formula  case  functional  remark  ionic polarization from formal charges [μC/cm²]
rutile cell of 8 TiO₂ formula units in which silicon replaces 1 of the titanium atoms  (110)-oriented film, in-plane lattice fixed to that of MoO₂, space group Cm (No. 8), axes as in undistorted rutile, chosen so that a ≤ b  DFT-LDA  not checked against measurements; for one orientation of the dopants; the cell is polar, so this may be a frozen ferroelectric's response; undoped rutile TiO2 comes out much too soft; includes local shifts around the defects  2.3
TiO₂ in its rutile form  (111) film at +3% biaxial strain, space group Cc, the ideal rutile cell's axes a ≤ b  r²SCAN+rVV10  not checked against measurements; functionals disagree on how polar it is; the cell is polar, so this may be a frozen ferroelectric's response; undoped rutile TiO2 comes out much too soft  10.7
SrTiO₃ (perovskite, 4 f.u. cell, 1 La in place of Sr, 1 Al in place of Ti)  lowest in energy of the configurations sampled, (110) film biaxially strained by 0%, P1 structure, pseudocubic setting a ≤ b  DFT-LDA  not checked against measurements; for one orientation of the dopants; the cell is polar, so this may be a frozen ferroelectric's response; omits the quantum motion that keeps real SrTiO3 non-polar; includes local shifts around the defects  2.3
perovskite phase of SrTiO₃  (111) film clamped to the lattice of SrIrO3, space group Cc, pseudocubic axes a ≤ b ≤ c  GGA-PBEsol  not checked against measurements; functionals disagree on how polar it is; the cell is polar, so this may be a frozen ferroelectric's response; its symmetry isn't settled; omits the quantum motion that keeps real SrTiO3 non-polar  16.9
rutile cell of 8 TiO₂ formula units in which zirconium replaces 1 of the titanium atoms  (110)-oriented film, in-plane lattice fixed to that of MoO₂, space group Cm (No. 8), axes as in undistorted rutile, chosen so that a ≤ b  DFT-LDA  not checked against measurements; for one orientation of the dopants; the cell is polar, so this may be a frozen ferroelectric's response; undoped rutile TiO2 comes out much too soft; includes local shifts around the defects  4.7